First-principles data

[LDA] a parallel bilayer of H-WTe2 on H-MoTe2 in AbA AbA stacking, sites lettered from the bottom, anions in capitals, strained to a common lattice (remark: not checked against measurements): energy difference ΔE with respect to the AbA BcB stacking order = 85.71 meV per unit cell, d_int (distance between the layers' facing atomic planes) = 4.209 Å, potential step (top vacuum minus bottom vacuum) = 18.2 mV
[HSE06-D3(BJ) on r2SCAN+rVV10 geometries] R-type WSe₂ homobilayer with AbA AbA stacking, under +1% biaxial strain, stacking listed bottom to top, anions in uppercase (remark: not checked against measurements; sensitive to the layer spacing, which this method didn't relax): energy difference ΔE with respect to the AbA BcB stacking order = 143.33 meV per unit cell